ordered Ga$_{0.5}$Al$_{1.5}$O$_3$ (R-3, #148), -1% biaxial strain in the (0001) plane
functional: PBEsol
a-axis length: 4.799 angstrom
c: 13.98 angstrom
calculated density: 4.408 g cm⁻³
nearest-neighbor distance averaged over all atoms: 1.855 angstrom
minimum first-shell distance around Al: 1.832 angstrom
maximum first-shell bond length around aluminum: 1.997 angstrom

NbKNCl (P-6m2, #187)
functional: MACE-MPA-0 (machine-learned potential)
remark: without LO-TO splitting
highest-frequency Γ mode without LO–TO splitting: 553 1/cm

ordered In$_{0.6}$Ga$_{0.4}$P (R3m, #160)
functional: PBEsol
cell volume per atom: 23 Å3/atom

Sr2AlNbO6 (P4/mmm), -1% biaxial strain in the (100) plane
functional: r²SCAN
remark: doubtful
direction-averaged hole mass m$_h$ (harmonic mean): 1.385 m_e